Calculated properties

Zr$_{0.64}$Ti$_{0.36}$O$_2$ glass by r2SCAN+rVV10 (remark: a learned potential made the glass; this method failed its lab check; its conductivities tend to be low) => vibrational thermal conductivity at 600 K in the Allen–Feldman model 1.31 W/(m·K)
Ta$_{0.51}$Ba$_{0.25}$Si$_{0.17}$Zr$_{0.07}$O$_2$ glass by r2SCAN+rVV10 (remark: a learned potential made the glass; this method failed its lab check; its conductivities tend to be low) => vibrational thermal conductivity at 600 K in the Allen–Feldman model 0.655 W/(m·K)
In$_{0.83}$Si$_{0.17}$O$_{1.58}$ glass by r2SCAN+rVV10 (remark: a learned potential made the glass; this method failed its lab check; its conductivities tend to be low) => vibrational thermal conductivity at 600 K in the Allen–Feldman model 0.791 W/(m·K)
Al$_{0.53}$Si$_{0.34}$Y$_{0.13}$O$_{1.67}$ glass by r2SCAN+rVV10 (remark: a learned potential made the glass; this method failed its lab check; its conductivities tend to be low) => vibrational thermal conductivity at 100 K in the Allen–Feldman model 0.447 W/(m·K), vibrational thermal conductivity at 150 K in the Allen–Feldman model 0.658 W/(m·K), vibrational thermal conductivity at 200 K in the Allen–Feldman model 0.812 W/(m·K), vibrational thermal conductivity at 250 K in the Allen–Feldman model 0.926 W/(m·K), vibrational thermal conductivity at 400 K in the Allen–Feldman model 1.12 W/(m·K), vibrational thermal conductivity at 500 K in the Allen–Feldman model 1.18 W/(m·K)
aluminum magnesium boron oxynitride glass (Mg/(Al+Mg+B) = 0.23, B/(Al+Mg+B) = 0.09, N/(N+O) = 0.09) by r2SCAN+rVV10 (remark: a learned potential made the glass; this method failed its lab check; its conductivities tend to be low) => vibrational thermal conductivity at 600 K in the Allen–Feldman model 1.67 W/(m·K)
Hf$_{0.79}$Zr$_{0.15}$Ba$_{0.06}$O$_{1.94}$ glass by r2SCAN+rVV10 (remark: a learned potential made the glass; this method failed its lab check; its conductivities tend to be low) => vibrational thermal conductivity at 600 K in the Allen–Feldman model 0.956 W/(m·K)
silicon-boron-carbon-hydrogen glass (10 at.% Si, 42 at.% B, 41 at.% C and 7 at.% H, ρ = 2.721 g/cm³) by r2SCAN+rVV10 (remark: a learned potential made the glass; the glass is under strong stress; this method failed its lab check; its conductivities tend to be low) => vibrational thermal conductivity at 100 K in the Allen–Feldman model 0.471 W/(m·K), vibrational thermal conductivity at 150 K in the Allen–Feldman model 0.839 W/(m·K), vibrational thermal conductivity at 200 K in the Allen–Feldman model 1.17 W/(m·K), vibrational thermal conductivity at 250 K in the Allen–Feldman model 1.44 W/(m·K), vibrational thermal conductivity at 400 K in the Allen–Feldman model 1.95 W/(m·K), vibrational thermal conductivity at 500 K in the Allen–Feldman model 2.13 W/(m·K)
amorphous In57Mg30Al13 oxide by r2SCAN+rVV10 (remark: a learned potential made the glass; this method failed its lab check; its conductivities tend to be low) => vibrational thermal conductivity at 100 K in the Allen–Feldman model 0.408 W/(m·K), vibrational thermal conductivity at 150 K in the Allen–Feldman model 0.565 W/(m·K), vibrational thermal conductivity at 200 K in the Allen–Feldman model 0.678 W/(m·K), vibrational thermal conductivity at 250 K in the Allen–Feldman model 0.756 W/(m·K), vibrational thermal conductivity at 400 K in the Allen–Feldman model 0.876 W/(m·K), vibrational thermal conductivity at 500 K in the Allen–Feldman model 0.911 W/(m·K)
amorphous Ge23Se53S24 by r2SCAN+rVV10 (remark: a learned potential made the glass; this method failed its lab check; its conductivities tend to be low) => vibrational thermal conductivity at 100 K in the Allen–Feldman model 0.117 W/(m·K), vibrational thermal conductivity at 150 K in the Allen–Feldman model 0.125 W/(m·K), vibrational thermal conductivity at 200 K in the Allen–Feldman model 0.128 W/(m·K), vibrational thermal conductivity at 250 K in the Allen–Feldman model 0.130 W/(m·K), vibrational thermal conductivity at 400 K in the Allen–Feldman model 0.133 W/(m·K), vibrational thermal conductivity at 500 K in the Allen–Feldman model 0.133 W/(m·K)
Si$_{0.16}$As$_{0.22}$Se$_{0.62}$ glass by r2SCAN+rVV10 (remark: a learned potential made the glass; this method failed its lab check; its conductivities tend to be low) => vibrational thermal conductivity at 100 K in the Allen–Feldman model 0.123 W/(m·K), vibrational thermal conductivity at 150 K in the Allen–Feldman model 0.132 W/(m·K), vibrational thermal conductivity at 200 K in the Allen–Feldman model 0.136 W/(m·K), vibrational thermal conductivity at 250 K in the Allen–Feldman model 0.138 W/(m·K), vibrational thermal conductivity at 400 K in the Allen–Feldman model 0.142 W/(m·K), vibrational thermal conductivity at 500 K in the Allen–Feldman model 0.142 W/(m·K)
amorphous Ta48W26Ge17Ti9 oxide by r2SCAN+rVV10 (remark: a learned potential made the glass; the cells have voids; this method failed its lab check; its conductivities tend to be low) => vibrational thermal conductivity at 100 K in the Allen–Feldman model 0.300 W/(m·K), vibrational thermal conductivity at 150 K in the Allen–Feldman model 0.394 W/(m·K), vibrational thermal conductivity at 200 K in the Allen–Feldman model 0.459 W/(m·K), vibrational thermal conductivity at 250 K in the Allen–Feldman model 0.507 W/(m·K), vibrational thermal conductivity at 400 K in the Allen–Feldman model 0.592 W/(m·K), vibrational thermal conductivity at 500 K in the Allen–Feldman model 0.621 W/(m·K)
amorphous Al70Zr24Si6 oxynitride with 50% N by r2SCAN+rVV10 (remark: a learned potential made the glass; this method failed its lab check; its conductivities tend to be low) => vibrational thermal conductivity at 600 K in the Allen–Feldman model 1.45 W/(m·K)